| Formula | Theory | Remark | Reaction energy relative to isolated adsorbed species, without coadsorbate interactions [eV] |
|---|---|---|---|
| SiCl* dissociation to Cl* and Si* on the Ru(0001) surface | rev-vdW-DF2 | not checked against measurements | -0.36 |
| the reaction BHF2* → BF2* + H* on Mo(111) | r2SCAN+rVV10//rev-vdW-DF2 | not checked against measurements | -0.18 |